Computed values

formula, space group, system, functional, remark, result
intermetallic SrIn₂Al₂, Imm2, -, DFT (PBE), -, density of states within about 0.2 eV of the Fermi level 0.270 states/eV per atom
intermetallic Pd₂Ga, P6̄2m, -, r2SCAN meta-GGA, -, density of states within about 0.2 eV of the Fermi level 0.438 states/eV per atom
RuCo2Si6, Immm, -, DFT (PBEsol), -, density of states within about 0.2 eV of the Fermi level 0.443 states/eV per atom
TiMoN2, P4/mmm, -, LAK, -, density of states within about 0.2 eV of the Fermi level 0.550 states/eV per atom; mean Fermi velocity 5.444 10⁵ m/s
Na3In, I4/mmm, at 6 GPa, DFT (PBE), -, density of states within about 0.2 eV of the Fermi level 0.472 states/eV per atom; mean Fermi velocity 6.381 10⁵ m/s
Nb2CN, P3m1, "+3% biaxial strain in the (0001) plane, other dimensions held", DFT (PBE), -, density of states within about 0.2 eV of the Fermi level 0.702 states/eV per atom
CoRuSi₂ (cobalt ruthenium silicide), Pmm2, on the lattice of CoNiSi2, DFT (PBEsol), -, density of states within about 0.2 eV of the Fermi level 0.680 states/eV per atom; mean Fermi velocity 2.641 10⁵ m/s; spin polarisation near the Fermi level -0.16 %; largest spin moment on one atom 0.464 μB
LuAu2, I4/mmm, -, DFT-LDA, -, density of states within about 0.2 eV of the Fermi level 0.328 states/eV per atom
intermetallic Ag₃Cu₃Sn₂, P6̄m2, +2.4% uniaxial strain along [1-100], DFT (PBEsol), -, "density of states within about 0.2 eV of the Fermi level 0.262 states/eV per atom; energy relative to the unstrained cell 2.529 meV/atom; uniaxial stress, positive in tension 2.004 GPa"
intermetallic Mg₂SmNd, Fm3̄m, -, DFT (PBEsol), -, density of states within about 0.2 eV of the Fermi level 4.094 states/eV per atom; mean Fermi velocity 0.766 10⁵ m/s; spin polarisation near the Fermi level 80.93 %; largest spin moment on one atom 5.805 μB
niobium diselenide, -, "isolated sheet, +0.75% biaxial strain in its plane", r2SCAN meta-GGA, -, "density of states within about 0.2 eV of the Fermi level 0.917 states/eV per atom; energy relative to the unstrained cell 1.101 meV/atom; mean in-plane stress, positive in tension 0.946 N/m"
Hg, P6/mmm, "+1.6% uniaxial strain along [0001], other dimensions held", r2SCAN meta-GGA, doubtful, density of states within about 0.2 eV of the Fermi level 0.152 states/eV per atom
intermetallic Ni₃Pd₃In₂, R3m, at 3 GPa, DFT (PBEsol), -, density of states within about 0.2 eV of the Fermi level 0.650 states/eV per atom
MoReSe₄ (molybdenum rhenium selenide), P6̄m2, at 4.5 GPa, optB88-vdW, -, density of states within about 0.2 eV of the Fermi level 0.482 states/eV per atom
NbWS₄ (niobium tungsten sulfide), P6̄m2, +0.5% biaxial strain in the (0001) plane, PBE+D3(BJ), -, "density of states within about 0.2 eV of the Fermi level 0.428 states/eV per atom; energy relative to the unstrained cell 0.744 meV/atom; mean in-plane stress, positive in tension 1.335 GPa"
titanium diselenide, -, "isolated sheet, -1.5% biaxial strain in its plane", DFT (PBE), -, density of states within about 0.2 eV of the Fermi level 0.329 states/eV per atom